* Ag2Mg3Sr (P6/mmm): LAK electronic DOS in a window of about ±0.4 eV centered on the Fermi energy 0.504 states/eV per atom
* ordered SnS0.5Se1.25Te0.25 (P3m1): DFT-PBEsol electronic DOS in a window of about ±0.4 eV centered on the Fermi energy 0.165 states/eV per atom
* FeCrSi2 (Fm-3m): DFT (LDA) electronic DOS in a window of about ±0.4 eV centered on the Fermi energy 1.217 states/eV per atom, highest spin magnetic moment among all atomic sites 0.000 μ_B
* Al2PtNiZr8 (P422): DFT-HSE06 electronic DOS in a window of about ±0.4 eV centered on the Fermi energy 0.956 states/eV per atom